Calculated properties

[HSE] SrCuAl2 (R-3m): average DOS within approximately ±0.4 eV of the Fermi level = 0.464 states/eV per atom
[r²SCAN] WTaSi (P-62m, no. 189): average DOS within approximately ±0.4 eV of the Fermi level = 0.338 states/eV per atom